First-principles data

ScTaGa2Si2 (space group C2), (100) surface, 4.5 Å film / PBE / surface energy per unit area 1.17 J m-2
C54 TiGe$_2$(0 1 0) (space group No. 70), 13.0-Å-thick slab / PET-OMAD-S (machine-learned potential) / surface energy per unit area 1.58 J m-2
YGe3 (space group Cmcm), (001) surface, 9.7 Å film / r2SCAN / surface energy per unit area 1.03 J m-2
PdNiGe (space group P4/nmm), (001) surface, 12.4 Å film / PBEsol / surface energy per unit area 1.28 J m-2
monoclinic ScIn$_2$Cu$_3$O$_6$(0 1 0) (space group No. 12), 4.9-Å-thick slab / PBEsol / surface energy per unit area 1.02 J m-2
B20 MnSi(0 0 1), 9.0-Å-thick slab / PBEsol / surface energy per unit area 2.46 J m-2
B1 LaP(0 0 1), 9.1-Å-thick slab / WC (remark: doubtful: it includes the strain energy of another functional's geometry) / surface energy per unit area 0.69 J m-2
ZrSn2 (space group Fddd), (010) surface, 4.8 Å film / PET-OMAD-S (machine-learned potential) / surface energy per unit area 1.31 J m-2
orthorhombic MnCoB$_4$(1 1 0) (space group No. 25), 9.4-Å-thick slab / RPBE (remark: doubtful: it includes the strain energy of another functional's geometry) / surface energy per unit area 2.17 J m-2
rhombohedral HfSiC$_2$(11$\bar{2}$0) (space group No. 160), 9.9-Å-thick slab / PET-OMAD-S (machine-learned potential) / surface energy per unit area 1.42 J m-2
hexagonal MgBi(11$\bar{2}$0) (space group No. 187), 5.5-Å-thick slab / PBEsol / surface energy per unit area 0.49 J m-2
B20 CoGe(0 0 1), 9.3-Å-thick slab / LDA (remark: doubtful: it includes the strain energy of another functional's geometry) / surface energy per unit area 1.76 J m-2